According to one-shot HSE06 on r2SCAN+rVV10 orbitals and geometries, a slab model of the tetragonal HfO2 (101) surface (P42/nmc, free-standing, 5 cation layers) (both surfaces with 1 × (2 F in place of one O) per 45 Å² cell each, indexed to a 3.6 Å × 3.6 Å × 5.2 Å cell) (remark: not checked against measurements; the bare film is only metastable; it may have no barrier to the lower form; only metastable) has a substitution energy per O replaced with 2 F, relative to the clean slab, with HF as reactant and H2O as by-product (negative if exothermic) of -2.486 eV and a ΔIP vs. bare film (bulk VBM reference, mean of both surfaces) of 0.77 eV.
According to HSE06, a boron–sulfur defect pair (B_{Si}–S_{O}) in low quartz (silicon dioxide) (lowest formation energy configuration for each q) (remark: not checked against measurements) has an Ω_rel for q = -1 with E_F at the valence-band maximum of 5.1 Å³, a charge-state -1 relaxation volume, Fermi level pinned to the conduction band edge of -11.8 Å³, a dΔE_f/dε for (001) in-plane biaxial strain (positive in tension), q = -1, ε_F = 0 at the VBM of -29 meV/%, a strain derivative of the defect formation energy for uniaxial stress along [100] (tensile strain positive), charge state -1, E_F at the VBM, minimum over defect orientations of -34 meV/% and a max ∂E_form/∂ε for [100] uniaxial stress, tension positive, maximum taken over orientations, charge state q = -1, ε_F = VBM of 10 meV/%.